First-principles data

SiTi (Pnma), randomly located silicon vacancy defects (V_Si), 6% Si-site defects, equivalent to 3.1 in every 100 lattice sites, spins initialized ferromagnetically, lattice vibrations neglected, direction-averaged; LDA + Kubo-Greenwood on PBEsol geometries (remark: may be somewhat high, as the method gives the perfect crystal a resistivity too; the host has few or slow carriers, so it may be off severalfold; relaxed without spin); residual resistivity of one spin channel alone (spin parallel to the starting moments) 280 μΩ cm; residual resistivity of one spin channel alone (spin antiparallel to the starting moments) 280 μΩ cm
CoSi₂ (Fm3̄m), randomly distributed Co_Si substitutional defects, 18% Si-site defects, equivalent to 12.1 in every 100 lattice sites, spins initialized ferromagnetically, lattice vibrations neglected, direction-averaged; PBEsol + Kubo-Greenwood; residual resistivity of one spin channel alone (spin parallel to the starting moments) 270 μΩ cm; residual resistivity of one spin channel alone (spin antiparallel to the starting moments) 490 μΩ cm
amorphous Ni₄₈Al₁₂O₄₀ (a-Ni₄₈Al₁₂O₄₀), melt-quenched, parallel starting moments, frozen lattice; PBEsol + Kubo-Greenwood (remark: this method missed its lab check on glasses; the true value may be far higher, owing to localization; functionals differ widely on it; its elements have begun to separate, so it may depend on the cell's size; a learned potential made the glass); residual resistivity of one spin channel alone (spin parallel to the starting moments) 1300 μΩ cm; residual resistivity of one spin channel alone (spin antiparallel to the starting moments) 630 μΩ cm
Al₂Ti (Cmmm), anti-site disordering, S = 0.74 on a scale from 0 (random) to 1 (ordered), ferromagnetic start, no lattice vibrations, directional average; LDA + Kubo-Greenwood on PBEsol geometries (remark: not checked against measurements; relaxed without spin); residual resistivity of one spin channel alone (spin parallel to the starting moments) 290 μΩ cm; residual resistivity of one spin channel alone (spin antiparallel to the starting moments) 290 μΩ cm